{"formula": "Ba6SiGeO2", "sg": "I-42m", "case": "-1.5% uniaxial strain along [110]", "xc": "r2SCAN meta-GGA", "energy relative to the unstrained structure [meV per atom]": 1.537, "applied uniaxial stress (σ > 0 for tension) [GPa]": -0.930}
{"formula": "SRO", "sg": "Imma", "case": "+2% biaxial strain parallel to (010)", "xc": "PET-OMat-S (machine-learned potential)", "energy relative to the unstrained structure [meV per atom]": 9.257, "average in-plane stress (tensile positive) [GPa]": 5.914}
{"formula": "Nb4Mo2Co7", "sg": "R3m", "case": "+2.4% biaxial strain parallel to (0001)", "xc": "DFT (PBEsol)", "remark": "doubtful", "energy relative to the unstrained structure [meV per atom]": 19.68}
{"formula": "La2TiGeO7", "sg": "Cmc2_1", "case": "+1.5% shear, axes [001] and [100]", "xc": "DFT (PBEsol)", "energy relative to the unstrained structure [meV per atom]": 1.059, "tangential stress [GPa]": 1.853}
{"formula": "HfZr2N", "sg": "Immm", "case": "-0.75% biaxial strain parallel to (001)", "xc": "PET-OMat-S (machine-learned potential)", "energy relative to the unstrained structure [meV per atom]": 1.912, "average in-plane stress (tensile positive) [GPa]": -2.318}
{"formula": "cubic perovskite strontium stannate", "case": "-1.5% biaxial strain parallel to (111)", "xc": "AM05", "energy relative to the unstrained structure [meV per atom]": 5.939, "average in-plane stress (tensile positive) [GPa]": -4.524}
{"formula": "PbCdSTe", "sg": "R3m", "case": "-3% biaxial strain parallel to (0001)", "xc": "MACE-MPA-0 (machine-learned potential)", "energy relative to the unstrained structure [meV per atom]": 10.28, "average in-plane stress (tensile positive) [GPa]": -1.969}
{"formula": "In3AlGaP2As3", "sg": "Pm", "case": "uniaxially strained by -0.8% along [001]", "xc": "DFT (PBEsol)", "energy relative to the unstrained structure [meV per atom]": 0.555, "applied uniaxial stress (σ > 0 for tension) [GPa]": -0.873}
{"formula": "MgZnSe2", "sg": "P-6m2", "case": "uniaxially strained by +1% along [0001]", "xc": "PBEsol+D3(BJ)", "energy relative to the unstrained structure [meV per atom]": 0.516, "applied uniaxial stress (σ > 0 for tension) [GPa]": 0.733}
{"formula": "CdZn3SnO6", "sg": "R3m", "case": "+4.5% shear, axes [1-100] and [0001]", "xc": "BEEF-vdW", "energy relative to the unstrained structure [meV per atom]": 2.730, "tangential stress [GPa]": 1.478}
{"formula": "Ga3AlN4", "sg": "P3m1", "case": "uniaxially strained by -0.8% along [0001]", "xc": "GFN1-xTB (tight binding)", "energy relative to the unstrained structure [meV per atom]": 0.440, "applied uniaxial stress (σ > 0 for tension) [GPa]": -1.401}
{"formula": "Co2Ag2Ir3", "sg": "Cm", "case": "-1.6% biaxial strain in the (001) plane", "xc": "r2SCAN meta-GGA", "remark": "doubtful", "energy relative to the unstrained structure [meV per atom]": 6.218, "average in-plane stress (tensile positive) [GPa]": -4.653}
{"formula": "PtNi2Cu3", "sg": "Amm2", "case": "+2.25% shear strain between [001] and [100]", "xc": "PET-OMat-S (machine-learned potential)", "energy relative to the unstrained structure [meV per atom]": 0.709, "tangential stress [GPa]": 0.829}
{"formula": "URuGa5", "sg": "P4/mmm", "case": "+1.2% shear, axes [110] and [001]", "xc": "PET-OMat-S (machine-learned potential)", "remark": "not the ground state", "energy relative to the unstrained structure [meV per atom]": 0.639, "tangential stress [GPa]": 0.936}
{"formula": "In2Al3PAs4", "sg": "Imm2", "case": "+3% biaxial strain in the (001) plane, other dimensions held", "xc": "DFT (PBEsol)", "energy relative to the unstrained structure [meV per atom]": 19.33, "average in-plane stress (tensile positive) [GPa]": 4.001}
{"formula": "Na6Si2O7", "sg": "P2/c", "case": "-1% biaxial strain in the (001) plane", "xc": "DFT (PBEsol)", "energy relative to the unstrained structure [meV per atom]": 0.606, "average in-plane stress (tensile positive) [GPa]": -0.668}